DFT results

transition-state theory on optB88-vdW//r2SCAN+rVV10 run on bare TiN(100), dicobalt hexacarbonyl tert-butylacetylene adsorbed on a full inhibitor layer of aniline (bound by aniline → C6H6N* + ½ H2; 4.5 per nm²), less one molecule per cell,, 1.78 nm² cell (remark: not checked against measurements; with estimated vibrations) finished: Arrhenius activation energy of molecular desorption (250 °C) = 0.97 eV, log10 of the rate constant of molecular desorption in s⁻¹ (150 °C) = 7.4, log10 of the rate constant of molecular desorption in s⁻¹ (250 °C) = 9.6, log10 of the rate constant of molecular desorption in s⁻¹ (350 °C) = 11.1
transition-state theory on ωB97M-V//r2SCAN+rVV10 run on amorphous HfO2 with 6.7 OH per nm², HfCl4 adsorbed on a full inhibitor layer of methanethiol (bound by MeSH + OH* → CH3S* + H2O; 3.3 per nm²), 1.19 nm² cell (remark: not checked against measurements; one patch of a glass that a learned potential made; with estimated vibrations) finished: Arrhenius activation energy of molecular desorption (250 °C) = 1.69 eV, log10 of the rate constant of molecular desorption in s⁻¹ (150 °C) = -2.4, log10 of the rate constant of molecular desorption in s⁻¹ (250 °C) = 1.4, log10 of the rate constant of molecular desorption in s⁻¹ (350 °C) = 4.0